First-principles data

MoSi2-type PdZr2, applied [110]–[001] shear of +1.5%
functional: EAM (force field)
lowest optical phonon at the zone centre (negative if imaginary): 143.1 cm⁻¹

RbSc2Cl7 (Cmmm)
functional: DFT (PBEsol)
lowest optical phonon at the zone centre (negative if imaginary): 42.62 cm⁻¹
mean electronic relative permittivity: 3.792
long-wavelength refractive index (mean over directions): 1.947

Cu2O3Sr (Pmmn), -1% [001] uniaxial strain
functional: MACE-MPA-0 (machine-learned potential)
lowest optical phonon at the zone centre (negative if imaginary): 21.32 cm⁻¹

dhcp Pd, ε = +1.6% along [11-20], all other strain components zero
functional: HSE12s
lowest optical phonon at the zone centre (negative if imaginary): 36.23 cm⁻¹